We ran r²SCAN on Hf₃Si in No. 82 and found that its heat of formation is -0.54 eV per atom.

We ran r2SCAN+U on KCr₃O₈ in No. 14 and found that its bulk modulus B is 36 GPa.

We ran r²SCAN on MgHfVN3 in C2/m and found that its max. atomic moment is 1.34 Bohr magnetons, its μ_0M_s is 0.00 T, its unsigned degree of spin polarisation at E_F is 0.00 % and its ferromagnetic stabilization energy relative to the lowest competing magnetic order is -77.3 meV per magnetic atom.

When RbTlI₂Br₂ in No. 40 is calculated with HSE, the calculated min. direct gap is 3.09 eV, the ρ is 3.87 g/cm3 and the decomposition energy (negative if stable) is -6 meV/atom.

We ran r²SCAN on the (001) surface of Sc4TiN4 in I4/m and found that its surface energy per unit area is 1.37 J/m2.

When MnGeSiO₆ in No. 31 is calculated with r2SCAN+U, the atomic volume is 8.8 A^3/atom.

When Y₁₁Sb₅O₂₈ in No. 6 (temperature: 300) is calculated with self-consistent phonons (a learned potential corrected by r2SCAN, on DFT's structure as the potential relaxed it when warm), the minimum static SCPH frequency in the supercell at 300 K with a machine-learned potential corrected to r2SCAN is -26 cm⁻¹, the lowest cell-doubling ω_static (SCPH, 300 K, r2SCAN-corrected MLP) is -26 cm⁻¹, the static SCPH frequency of the lowest zone-center optical mode at 300 K using an r2SCAN-corrected MLIP is 56 cm⁻¹, the static frequency of the lowest zone-center optical phonon, if polar, at 300 K (SCPH, r2SCAN-corrected potential) is 56 cm⁻¹, the anharmonicity measure σ including zero-point motion at 300 K from SCPH with an r2SCAN-corrected potential is 0.22 and the equilibrium volume at 300 K (SCPH, r2SCAN-corrected MLIP) is 13.45 A^3/atom.

We ran r²SCAN on CaAlSbO₄ in No. 62 and found that its calculated min. direct gap is 3.14 eV.